First-principles data

## a-InGaZnO4 at a low density of 4.75 g/cm³, O atom (neighbours Ga at 1.84 Å (which has 4 O), Zn at 1.89 Å (3 O), In at 2.09 Å (4 O); 2.82 Å from the defect) at an O vacancy (charge +2; the missing O was bonded to 1 In, 1 Ga and 1 Zn; nearest metals In at 2.3 Å, Zn at 2.4 Å, Ga at 2.7 Å, Zn at 2.9 Å and Zn at 3.5 Å), broadened by 1 eV, energy scale aligned to the experimental peak of ZnO
r2SCAN with a full core hole results
remark: such values missed their lab check; a learned potential made the glass; includes a lasting rearrangement of the glass
leading-edge position of the O K-edge XAS at σ_abs = 0.25 Mb: 532.13 eV
normalized first moment of the O K-edge XAS spectrum over 528–548 eV: 538.61 eV
oxygen K-edge absorption peak energy (1st of 3 peaks): 533.4 eV
O K-edge photoabsorption peak location (no. 2 of 3): 535.7 eV
energy position of peak 3 of 3 in the O K-edge absorption spectrum: 537.6 eV